Relaxed structures from a DFT study of Ar at the Σ7 (321)[-111] symmetric tilt grain boundary in bcc Mo

They can include metastable forms and reference structures, such as a clean host or a free molecule. Learned potentials proposed many of the starting structures, and made any amorphous part.

A periodic cell (ArMo150), relaxed in r2SCAN with the first 20 atoms held:
151
Lattice="7.2764 6.8065 0 -6.3669 6.8065 0 0 0 25.7458" pbc="T T T"
Mo -0.894 1.156 0.536
Mo -4.533 7.961 0.536
Mo -1.804 7.962 0.536
Mo 0.925 7.962 0.536
Mo 3.654 7.962 0.536
Mo -1.869 3.673 0.943
Mo 0.859 3.672 0.943
Mo 3.588 3.673 0.943
Mo -0.05 10.479 0.943
Mo 2.678 10.479 0.943
Mo 0.036 1.312 23.963
Mo -3.602 8.119 23.963
Mo -0.873 8.119 23.963
Mo 1.855 8.119 23.963
Mo 4.584 8.119 23.963
Mo -2.767 5.698 24.999
Mo -0.039 5.698 24.999
Mo 2.69 5.698 24.999
Mo 5.419 5.698 24.999
Mo 1.78 12.504 24.999
Mo -5.471 6.002 2.028
Mo -2.742 6.003 2.027
Mo -0.011 6.004 2.027
Mo 2.718 6.001 2.026
Mo 5.447 6.001 2.026
Mo -0.017 1.691 2.875
Mo -3.653 8.498 2.875
Mo -0.924 8.499 2.877
Mo 1.802 8.5 2.883
Mo 4.53 8.497 2.881
Mo -3.65 4.08 3.611
Mo -0.918 4.078 3.607
Mo 1.814 4.08 3.608
Mo -1.824 10.886 3.612
Mo 0.901 10.885 3.615
Mo -4.574 6.514 4.508
Mo -1.844 6.516 4.505
Mo 0.886 6.517 4.505
Mo 3.615 6.514 4.508
Mo 6.341 6.51 4.511
Mo -1.849 2.149 5.332
Mo 0.89 2.149 5.326
Mo -2.742 8.959 5.328
Mo -0.023 8.962 5.343
Mo 2.702 8.958 5.343
Mo -0.009 4.574 6.139
Mo 2.723 4.573 6.145
Mo -2.747 4.571 6.152
Mo -0.921 11.377 6.158
Mo 1.805 11.373 6.164
Mo -0.016 0.199 7.007
Mo -3.653 7.014 7.003
Mo -0.925 7.021 7.004
Mo 1.805 7.025 7.014
Mo 4.526 7.012 7.015
Mo -0.926 2.625 7.816
Mo 1.836 2.628 7.815
Mo -1.83 9.444 7.871
Mo 3.617 9.446 7.885
Mo 0.893 9.451 7.889
Mo -1.84 5.065 8.624
Mo 0.913 5.068 8.615
Mo 3.637 5.044 8.655
Mo -4.555 5.055 8.667
Mo -0.009 11.851 8.67
Mo -5.45 7.481 9.507
Mo -2.736 7.526 9.516
Mo -0.017 7.533 9.531
Mo 2.708 7.507 9.541
Mo 5.444 7.5 9.528
Mo 0.063 3.067 10.139
Mo -2.758 3.088 10.39
Mo 2.759 3.088 10.443
Mo -0.91 9.9 10.511
Mo 1.827 9.896 10.498
Mo 1.786 5.544 11.028
Mo -0.941 5.626 11.001
Mo -3.663 5.514 11.083
Mo 4.493 5.5 11.064
Mo 0.873 12.298 11.077
Mo -0.931 0.994 12.075
Mo -4.509 7.924 12.077
Mo -1.816 7.959 12.125
Mo 0.948 7.954 12.115
Mo 3.67 7.952 12.119
Ar -0.382 3.501 12.387
Mo -2.77 5.687 13.432
Mo 2.7 5.671 13.398
Mo 5.423 5.653 13.405
Mo 1.803 12.481 13.417
Mo 0.004 5.856 13.478
Mo -2.704 9.953 13.863
Mo -0.011 9.96 13.852
Mo 2.693 9.952 13.874
Mo -2.014 3.089 14.127
Mo 1.046 3.171 14.232
Mo -4.535 7.602 14.965
Mo -1.835 7.625 14.963
Mo 0.904 7.639 14.958
Mo 3.604 7.572 14.963
Mo 6.348 7.589 14.957
Mo -3.656 5.14 15.821
Mo -0.924 5.141 15.834
Mo 1.826 5.127 15.829
Mo 4.541 5.116 15.803
Mo 0.903 11.938 15.788
Mo -0.007 2.72 16.592
Mo 2.757 2.722 16.627
Mo -0.921 9.545 16.55
Mo 4.508 9.534 16.581
Mo 1.799 9.55 16.56
Mo 5.46 7.095 17.448
Mo -5.456 7.103 17.459
Mo -2.725 7.101 17.464
Mo 0.002 7.107 17.457
Mo 2.73 7.103 17.455
Mo -1.817 4.659 18.296
Mo 0.915 4.659 18.297
Mo 3.649 4.662 18.293
Mo 0.004 11.466 18.281
Mo 2.725 11.464 18.287
Mo -0.919 2.238 19.108
Mo 1.818 2.239 19.114
Mo -1.811 9.047 19.114
Mo 0.903 9.046 19.101
Mo 3.628 9.041 19.108
Mo -3.637 6.602 19.956
Mo -0.907 6.6 19.958
Mo 1.819 6.6 19.959
Mo 4.55 6.6 19.956
Mo 0.91 13.406 19.954
Mo -2.727 4.176 20.822
Mo 0.003 4.173 20.828
Mo 2.735 4.174 20.825
Mo -0.903 10.98 20.822
Mo 1.821 10.981 20.819
Mo 0.909 1.764 21.598
Mo -2.728 8.569 21.593
Mo 0.001 8.571 21.594
Mo 2.729 8.571 21.587
Mo 5.459 8.57 21.591
Mo -4.553 6.1 22.455
Mo -1.825 6.1 22.456
Mo 0.906 6.101 22.455
Mo 3.635 6.1 22.455
Mo 6.363 6.099 22.455
Mo -0.917 3.725 23.424
Mo 1.812 3.724 23.427
Mo -1.828 10.531 23.426
Mo 0.901 10.531 23.424
Mo 3.628 10.531 23.423

A slab (ArMo150), relaxed in r2SCAN with the first 20 atoms held:
151
Lattice="7.2764 6.8065 0 -6.3669 6.8065 0 0 0 37.22" pbc="T T F"
Mo 0.014 1.483 17.141
Mo -3.624 8.29 17.141
Mo -0.895 8.29 17.141
Mo 1.833 8.29 17.141
Mo 4.562 8.29 17.141
Mo -2.746 5.765 18.059
Mo -0.018 5.765 18.059
Mo 2.711 5.765 18.059
Mo 5.44 5.765 18.059
Mo 1.801 12.571 18.059
Mo -0.871 1.008 19.441
Mo -4.51 7.814 19.441
Mo -1.781 7.814 19.441
Mo 0.948 7.814 19.441
Mo 3.676 7.814 19.441
Mo -1.858 3.556 19.504
Mo 0.871 3.555 19.504
Mo 3.599 3.556 19.504
Mo -0.039 10.362 19.504
Mo 2.69 10.362 19.504
Mo -2.734 5.774 6.503
Mo -0.006 5.774 6.503
Mo 2.723 5.774 6.503
Mo 5.452 5.774 6.503
Mo 1.813 12.581 6.503
Mo -1.853 3.375 7.245
Mo 0.876 3.375 7.245
Mo 3.605 3.375 7.245
Mo -0.033 10.181 7.245
Mo 2.695 10.181 7.245
Mo -4.537 7.757 7.955
Mo -1.808 7.757 7.955
Mo 0.921 7.757 7.955
Mo 3.649 7.757 7.955
Mo 6.378 7.757 7.955
Mo -3.6 5.328 8.82
Mo -0.872 5.328 8.82
Mo 1.857 5.329 8.82
Mo 4.586 5.328 8.82
Mo 0.947 12.135 8.82
Mo -2.687 2.897 9.653
Mo 0.042 2.897 9.653
Mo 2.77 2.897 9.653
Mo -0.868 9.704 9.653
Mo 1.861 9.704 9.653
Mo -5.423 7.271 10.501
Mo -2.695 7.271 10.501
Mo 0.034 7.271 10.501
Mo 2.763 7.271 10.501
Mo 5.491 7.271 10.501
Mo -1.807 4.832 11.369
Mo 0.922 4.832 11.369
Mo 3.651 4.832 11.369
Mo 0.012 11.638 11.369
Mo 2.741 11.638 11.369
Mo -0.898 2.402 12.2
Mo 1.831 2.402 12.2
Mo -1.808 9.209 12.2
Mo 0.921 9.209 12.2
Mo 3.649 9.209 12.2
Mo -3.63 6.78 13.039
Mo -0.901 6.78 13.039
Mo 1.827 6.78 13.039
Mo 4.556 6.78 13.039
Mo 0.918 13.586 13.039
Mo -2.714 4.348 13.892
Mo 0.015 4.348 13.892
Mo 2.744 4.347 13.892
Mo -0.895 11.154 13.891
Mo 1.834 11.154 13.892
Mo 0.92 1.928 14.705
Mo -2.718 8.734 14.705
Mo 0.011 8.734 14.705
Mo 2.739 8.734 14.705
Mo 5.468 8.734 14.705
Mo -4.545 6.285 15.542
Mo -1.817 6.285 15.542
Mo 0.912 6.285 15.542
Mo 3.64 6.285 15.543
Mo 6.369 6.285 15.542
Mo -0.895 3.864 16.473
Mo 1.834 3.864 16.473
Mo -1.804 10.671 16.473
Mo 0.924 10.671 16.473
Mo 3.653 10.671 16.473
Mo -2.749 5.81 20.867
Mo -0.021 5.81 20.866
Mo 2.708 5.81 20.866
Mo 5.437 5.811 20.867
Mo 1.799 12.617 20.866
Mo 0.005 1.532 21.752
Mo -3.633 8.338 21.752
Mo -0.904 8.338 21.752
Mo 1.824 8.338 21.752
Mo 4.553 8.338 21.752
Mo -3.628 3.907 22.44
Mo -0.9 3.907 22.44
Mo 1.829 3.907 22.44
Mo -1.809 10.713 22.44
Mo 0.92 10.713 22.44
Mo -4.562 6.333 23.366
Mo -1.833 6.333 23.366
Mo 0.896 6.332 23.366
Mo 3.624 6.333 23.366
Mo 6.353 6.333 23.366
Mo -1.83 1.972 24.19
Mo 0.898 1.972 24.19
Mo -2.74 8.778 24.19
Mo -0.011 8.778 24.19
Mo 2.717 8.778 24.19
Mo -2.733 4.387 25.006
Mo -0.004 4.387 25.006
Mo 2.724 4.386 25.005
Mo -0.914 11.193 25.005
Mo 1.815 11.193 25.006
Mo -0.007 0.013 25.861
Mo -3.645 6.819 25.86
Mo -0.916 6.819 25.859
Mo 1.812 6.818 25.858
Mo 4.54 6.819 25.858
Mo -0.895 2.455 26.722
Mo 1.834 2.454 26.722
Mo -1.804 9.261 26.722
Mo 0.924 9.261 26.721
Mo 3.653 9.261 26.721
Mo -4.524 4.882 27.568
Mo -1.796 4.88 27.567
Mo 0.934 4.879 27.568
Mo 3.662 4.88 27.568
Mo 0.024 11.687 27.568
Mo -5.438 7.316 28.403
Mo -2.711 7.315 28.403
Mo 0.019 7.315 28.401
Mo 2.746 7.315 28.401
Mo 5.474 7.316 28.402
Mo -2.735 2.937 29.269
Mo -0.007 2.935 29.268
Mo 2.723 2.931 29.273
Mo -0.913 9.741 29.27
Mo 1.815 9.744 29.27
Mo -3.694 5.365 29.978
Mo -0.964 5.359 29.975
Mo 1.763 5.359 29.975
Mo 4.49 5.357 29.974
Mo 0.854 12.167 29.973
Mo -4.561 7.761 30.727
Mo -1.836 7.756 30.718
Mo 0.883 7.757 30.719
Mo 3.606 7.757 30.719
Mo 6.325 7.757 30.711
Ar 1.597 1.818 34.002

A slab (ArMo150), relaxed in r2SCAN with the first 20 atoms held:
151
Lattice="7.2764 6.8065 0 -6.3669 6.8065 0 0 0 37.22" pbc="T T F"
Mo 0.014 1.483 17.141
Mo -3.624 8.29 17.141
Mo -0.895 8.29 17.141
Mo 1.833 8.29 17.141
Mo 4.562 8.29 17.141
Mo -2.746 5.765 18.059
Mo -0.018 5.765 18.059
Mo 2.711 5.765 18.059
Mo 5.44 5.765 18.059
Mo 1.801 12.571 18.059
Mo -0.871 1.008 19.441
Mo -4.51 7.814 19.441
Mo -1.781 7.814 19.441
Mo 0.948 7.814 19.441
Mo 3.676 7.814 19.441
Mo -1.858 3.556 19.504
Mo 0.871 3.555 19.504
Mo 3.599 3.556 19.504
Mo -0.039 10.362 19.504
Mo 2.69 10.362 19.504
Mo -2.734 5.774 6.503
Mo -0.006 5.774 6.503
Mo 2.723 5.774 6.503
Mo 5.452 5.774 6.503
Mo 1.813 12.581 6.503
Mo -1.852 3.375 7.245
Mo 0.876 3.375 7.245
Mo 3.605 3.375 7.245
Mo -0.033 10.181 7.245
Mo 2.695 10.181 7.245
Mo -4.537 7.757 7.955
Mo -1.808 7.757 7.955
Mo 0.921 7.757 7.955
Mo 3.649 7.757 7.955
Mo 6.378 7.757 7.955
Mo -3.6 5.328 8.82
Mo -0.872 5.328 8.82
Mo 1.857 5.329 8.82
Mo 4.586 5.328 8.82
Mo 0.947 12.135 8.82
Mo -2.687 2.897 9.653
Mo 0.042 2.897 9.653
Mo 2.77 2.897 9.653
Mo -0.868 9.704 9.653
Mo 1.861 9.704 9.653
Mo -5.423 7.271 10.501
Mo -2.695 7.271 10.501
Mo 0.034 7.271 10.501
Mo 2.763 7.271 10.501
Mo 5.491 7.271 10.501
Mo -1.807 4.832 11.369
Mo 0.922 4.832 11.369
Mo 3.651 4.832 11.369
Mo 0.012 11.638 11.369
Mo 2.741 11.638 11.369
Mo -0.898 2.402 12.2
Mo 1.831 2.402 12.2
Mo -1.808 9.209 12.2
Mo 0.921 9.209 12.2
Mo 3.65 9.209 12.2
Mo -3.63 6.78 13.039
Mo -0.901 6.78 13.039
Mo 1.827 6.78 13.039
Mo 4.556 6.78 13.039
Mo 0.918 13.586 13.039
Mo -2.714 4.348 13.892
Mo 0.015 4.348 13.892
Mo 2.744 4.347 13.892
Mo -0.895 11.154 13.891
Mo 1.834 11.154 13.892
Mo 0.92 1.928 14.705
Mo -2.718 8.734 14.705
Mo 0.011 8.734 14.705
Mo 2.739 8.734 14.705
Mo 5.468 8.734 14.705
Mo -4.545 6.285 15.542
Mo -1.817 6.285 15.542
Mo 0.912 6.285 15.542
Mo 3.64 6.285 15.543
Mo 6.369 6.285 15.542
Mo -0.895 3.864 16.473
Mo 1.834 3.864 16.473
Mo -1.804 10.671 16.473
Mo 0.924 10.671 16.473
Mo 3.653 10.671 16.473
Mo -2.75 5.81 20.867
Mo -0.021 5.81 20.867
Mo 2.707 5.81 20.866
Mo 5.436 5.811 20.867
Mo 1.798 12.617 20.866
Mo 0.005 1.532 21.752
Mo -3.634 8.338 21.752
Mo -0.905 8.338 21.752
Mo 1.824 8.338 21.752
Mo 4.552 8.338 21.752
Mo -3.629 3.907 22.44
Mo -0.9 3.907 22.44
Mo 1.829 3.907 22.44
Mo -1.81 10.713 22.44
Mo 0.919 10.713 22.44
Mo -4.563 6.333 23.366
Mo -1.834 6.333 23.366
Mo 0.895 6.332 23.366
Mo 3.624 6.333 23.366
Mo 6.353 6.332 23.366
Mo -1.831 1.972 24.19
Mo 0.898 1.971 24.19
Mo -2.74 8.778 24.19
Mo -0.012 8.778 24.19
Mo 2.717 8.778 24.19
Mo -2.734 4.387 25.006
Mo -0.005 4.386 25.006
Mo 2.723 4.386 25.005
Mo -0.915 11.193 25.005
Mo 1.814 11.193 25.006
Mo -0.008 0.013 25.861
Mo -3.646 6.819 25.86
Mo -0.917 6.818 25.859
Mo 1.812 6.818 25.858
Mo 4.54 6.818 25.858
Mo -0.896 2.454 26.722
Mo 1.833 2.453 26.722
Mo -1.805 9.261 26.722
Mo 0.924 9.261 26.721
Mo 3.652 9.261 26.721
Mo -4.525 4.881 27.568
Mo -1.796 4.88 27.567
Mo 0.933 4.878 27.568
Mo 3.661 4.879 27.568
Mo 0.024 11.687 27.568
Mo -5.439 7.315 28.403
Mo -2.712 7.315 28.403
Mo 0.018 7.314 28.4
Mo 2.745 7.315 28.401
Mo 5.473 7.315 28.402
Mo -2.736 2.937 29.269
Mo -0.008 2.934 29.268
Mo 2.722 2.93 29.274
Mo -0.914 9.741 29.27
Mo 1.814 9.743 29.27
Mo -3.695 5.364 29.977
Mo -0.965 5.358 29.975
Mo 1.762 5.358 29.975
Mo 4.489 5.357 29.974
Mo 0.853 12.167 29.973
Mo -4.561 7.76 30.727
Mo -1.836 7.756 30.718
Mo 0.882 7.757 30.719
Mo 3.605 7.757 30.719
Mo 6.323 7.756 30.711
Ar 1.602 1.683 34.01

A slab (ArMo150), relaxed in r2SCAN with the first 20 atoms held:
151
Lattice="7.2764 6.8065 0 -6.3669 6.8065 0 0 0 37.22" pbc="T T F"
Mo 0.014 1.483 17.141
Mo -3.624 8.29 17.141
Mo -0.895 8.29 17.141
Mo 1.833 8.29 17.141
Mo 4.562 8.29 17.141
Mo -2.746 5.765 18.059
Mo -0.018 5.765 18.059
Mo 2.711 5.765 18.059
Mo 5.44 5.765 18.059
Mo 1.801 12.571 18.059
Mo -0.871 1.008 19.441
Mo -4.51 7.814 19.441
Mo -1.781 7.814 19.441
Mo 0.948 7.814 19.441
Mo 3.676 7.814 19.441
Mo -1.858 3.556 19.504
Mo 0.871 3.555 19.504
Mo 3.599 3.556 19.504
Mo -0.039 10.362 19.504
Mo 2.69 10.362 19.504
Mo -2.734 5.774 6.503
Mo -0.006 5.774 6.503
Mo 2.723 5.774 6.503
Mo 5.452 5.774 6.503
Mo 1.813 12.581 6.503
Mo -1.853 3.375 7.245
Mo 0.876 3.375 7.245
Mo 3.605 3.375 7.245
Mo -0.033 10.181 7.245
Mo 2.695 10.181 7.245
Mo -4.537 7.757 7.955
Mo -1.808 7.757 7.955
Mo 0.921 7.757 7.955
Mo 3.649 7.757 7.955
Mo 6.378 7.757 7.955
Mo -3.6 5.328 8.82
Mo -0.872 5.328 8.82
Mo 1.857 5.329 8.82
Mo 4.586 5.328 8.82
Mo 0.947 12.135 8.82
Mo -2.687 2.897 9.653
Mo 0.042 2.897 9.653
Mo 2.77 2.898 9.653
Mo -0.868 9.704 9.653
Mo 1.861 9.704 9.653
Mo -5.423 7.271 10.501
Mo -2.695 7.271 10.501
Mo 0.034 7.271 10.501
Mo 2.763 7.271 10.501
Mo 5.491 7.271 10.501
Mo -1.807 4.832 11.369
Mo 0.922 4.832 11.369
Mo 3.651 4.832 11.369
Mo 0.012 11.638 11.369
Mo 2.741 11.638 11.369
Mo -0.898 2.402 12.2
Mo 1.83 2.402 12.2
Mo -1.808 9.209 12.2
Mo 0.921 9.209 12.2
Mo 3.649 9.209 12.2
Mo -3.63 6.78 13.039
Mo -0.901 6.78 13.039
Mo 1.827 6.78 13.039
Mo 4.556 6.78 13.039
Mo 0.918 13.586 13.039
Mo -2.714 4.348 13.891
Mo 0.015 4.348 13.892
Mo 2.744 4.348 13.892
Mo -0.895 11.154 13.891
Mo 1.834 11.154 13.891
Mo 0.92 1.928 14.705
Mo -2.718 8.734 14.705
Mo 0.011 8.734 14.705
Mo 2.739 8.734 14.705
Mo 5.468 8.734 14.705
Mo -4.545 6.285 15.542
Mo -1.817 6.285 15.542
Mo 0.912 6.285 15.542
Mo 3.64 6.285 15.543
Mo 6.369 6.285 15.542
Mo -0.895 3.864 16.473
Mo 1.834 3.864 16.473
Mo -1.804 10.671 16.473
Mo 0.924 10.671 16.473
Mo 3.653 10.671 16.473
Mo -2.749 5.81 20.867
Mo -0.021 5.81 20.866
Mo 2.708 5.81 20.866
Mo 5.436 5.811 20.867
Mo 1.799 12.617 20.866
Mo 0.005 1.531 21.752
Mo -3.633 8.338 21.752
Mo -0.904 8.338 21.752
Mo 1.824 8.338 21.752
Mo 4.553 8.338 21.752
Mo -3.628 3.907 22.439
Mo -0.9 3.907 22.44
Mo 1.829 3.906 22.44
Mo -1.809 10.713 22.44
Mo 0.919 10.713 22.439
Mo -4.562 6.332 23.366
Mo -1.833 6.332 23.366
Mo 0.895 6.332 23.366
Mo 3.624 6.332 23.366
Mo 6.353 6.332 23.365
Mo -1.83 1.971 24.19
Mo 0.898 1.971 24.19
Mo -2.74 8.777 24.19
Mo -0.011 8.778 24.19
Mo 2.717 8.778 24.19
Mo -2.733 4.386 25.006
Mo -0.004 4.386 25.006
Mo 2.724 4.385 25.005
Mo -0.914 11.192 25.005
Mo 1.814 11.193 25.005
Mo -0.007 0.012 25.861
Mo -3.645 6.818 25.86
Mo -0.916 6.818 25.859
Mo 1.812 6.818 25.858
Mo 4.54 6.818 25.858
Mo -0.895 2.454 26.722
Mo 1.834 2.453 26.723
Mo -1.805 9.26 26.722
Mo 0.924 9.261 26.721
Mo 3.652 9.261 26.721
Mo -4.524 4.881 27.568
Mo -1.796 4.88 27.567
Mo 0.933 4.878 27.568
Mo 3.662 4.879 27.568
Mo 0.024 11.686 27.568
Mo -5.439 7.315 28.403
Mo -2.711 7.314 28.403
Mo 0.019 7.314 28.4
Mo 2.746 7.314 28.401
Mo 5.473 7.315 28.402
Mo -2.736 2.936 29.269
Mo -0.007 2.934 29.268
Mo 2.723 2.93 29.274
Mo -0.913 9.74 29.27
Mo 1.815 9.743 29.27
Mo -3.694 5.363 29.977
Mo -0.964 5.358 29.975
Mo 1.763 5.357 29.975
Mo 4.489 5.356 29.974
Mo 0.853 12.166 29.972
Mo -4.56 7.759 30.728
Mo -1.835 7.756 30.718
Mo 0.883 7.756 30.719
Mo 3.606 7.756 30.719
Mo 6.323 7.756 30.71
Ar -4.792 8.251 34.041

A slab (ArMo149), relaxed in r2SCAN with the first 20 atoms held:
150
Lattice="7.2764 6.8065 0 -6.3669 6.8065 0 0 0 37.22" pbc="T T F"
Mo 0.014 1.483 17.141
Mo -3.624 8.29 17.141
Mo -0.895 8.29 17.141
Mo 1.833 8.29 17.141
Mo 4.562 8.29 17.141
Mo -2.746 5.765 18.059
Mo -0.018 5.765 18.059
Mo 2.711 5.765 18.059
Mo 5.44 5.765 18.059
Mo 1.801 12.571 18.059
Mo -0.871 1.008 19.441
Mo -4.51 7.814 19.441
Mo -1.781 7.814 19.441
Mo 0.948 7.814 19.441
Mo 3.676 7.814 19.441
Mo -1.858 3.556 19.504
Mo 0.871 3.555 19.504
Mo 3.599 3.556 19.504
Mo -0.039 10.362 19.504
Mo 2.69 10.362 19.504
Ar -2.958 9.758 3.728
Mo -2.723 5.766 6.533
Mo 0.031 5.807 6.517
Mo 5.478 5.807 6.546
Mo 1.838 12.61 6.515
Mo 2.716 5.817 6.573
Mo 2.638 10.211 7.222
Mo -1.818 3.375 7.259
Mo 0.827 3.358 7.29
Mo 0.033 10.187 7.272
Mo 3.599 7.768 7.937
Mo -1.827 7.728 8.025
Mo 6.344 7.737 7.955
Mo -4.556 7.755 8.03
Mo 0.896 7.761 7.95
Mo -3.607 5.315 8.833
Mo -0.874 5.35 8.826
Mo 1.881 5.309 8.829
Mo 4.59 5.315 8.809
Mo 0.945 12.126 8.836
Mo 2.791 2.893 9.623
Mo -0.889 9.705 9.647
Mo -2.687 2.9 9.65
Mo 0.044 2.9 9.662
Mo 1.861 9.709 9.671
Mo -5.433 7.273 10.509
Mo -2.69 7.27 10.505
Mo 0.042 7.268 10.517
Mo 2.763 7.274 10.501
Mo 5.48 7.263 10.496
Mo -1.807 4.833 11.373
Mo 0.921 4.834 11.366
Mo 3.647 4.828 11.363
Mo 0.01 11.639 11.372
Mo 2.742 11.633 11.375
Mo -0.898 2.406 12.202
Mo 1.84 2.407 12.181
Mo -1.806 9.211 12.196
Mo 0.917 9.209 12.197
Mo 3.655 9.205 12.202
Mo -3.629 6.785 13.04
Mo -0.899 6.778 13.044
Mo 1.832 6.78 13.045
Mo 4.553 6.775 13.038
Mo 0.916 13.593 13.038
Mo -2.715 4.347 13.895
Mo 0.019 4.341 13.889
Mo 2.743 4.346 13.887
Mo -0.895 11.154 13.892
Mo 1.835 11.152 13.891
Mo 0.918 1.926 14.713
Mo -2.723 8.733 14.7
Mo 0.009 8.735 14.704
Mo 2.739 8.732 14.705
Mo 5.467 8.734 14.706
Mo -4.546 6.283 15.542
Mo -1.816 6.285 15.543
Mo 0.911 6.284 15.543
Mo 3.64 6.282 15.544
Mo 6.369 6.283 15.541
Mo -0.895 3.864 16.474
Mo 1.833 3.864 16.474
Mo -1.806 10.67 16.472
Mo 0.924 10.671 16.474
Mo 3.653 10.67 16.475
Mo -2.75 5.811 20.866
Mo -0.02 5.811 20.867
Mo 2.709 5.81 20.866
Mo 5.438 5.81 20.866
Mo 1.799 12.616 20.866
Mo 0.005 1.532 21.751
Mo -3.633 8.338 21.752
Mo -0.904 8.338 21.751
Mo 1.825 8.338 21.752
Mo 4.554 8.337 21.752
Mo -3.628 3.906 22.439
Mo -0.9 3.907 22.439
Mo 1.829 3.907 22.44
Mo -1.809 10.713 22.439
Mo 0.92 10.713 22.44
Mo -4.562 6.332 23.366
Mo -1.833 6.332 23.366
Mo 0.896 6.332 23.366
Mo 3.625 6.332 23.366
Mo 6.353 6.332 23.366
Mo -1.83 1.971 24.19
Mo 0.898 1.971 24.19
Mo -2.74 8.778 24.19
Mo -0.011 8.778 24.19
Mo 2.718 8.778 24.19
Mo -2.733 4.386 25.005
Mo -0.005 4.386 25.005
Mo 2.724 4.386 25.005
Mo -0.914 11.192 25.005
Mo 1.815 11.193 25.005
Mo -0.007 0.012 25.859
Mo -3.645 6.818 25.859
Mo -0.917 6.818 25.859
Mo 1.812 6.818 25.859
Mo 4.541 6.818 25.859
Mo -0.895 2.454 26.721
Mo 1.834 2.454 26.721
Mo -1.804 9.261 26.721
Mo 0.924 9.26 26.721
Mo 3.653 9.261 26.721
Mo -4.524 4.879 27.568
Mo -1.795 4.879 27.568
Mo 0.933 4.879 27.568
Mo 3.662 4.879 27.568
Mo 0.024 11.686 27.568
Mo -5.44 7.315 28.402
Mo -2.711 7.315 28.402
Mo 0.018 7.315 28.402
Mo 2.746 7.315 28.402
Mo 5.475 7.315 28.402
Mo -2.735 2.934 29.27
Mo -0.006 2.934 29.27
Mo 2.723 2.934 29.27
Mo -0.915 9.741 29.27
Mo 1.813 9.741 29.27
Mo -3.695 5.359 29.974
Mo -0.966 5.359 29.974
Mo 1.763 5.359 29.974
Mo 4.491 5.359 29.974
Mo 0.853 12.166 29.974
Mo -4.576 7.757 30.718
Mo -1.847 7.757 30.718
Mo 0.882 7.757 30.718
Mo 3.61 7.757 30.718
Mo 6.339 7.757 30.718
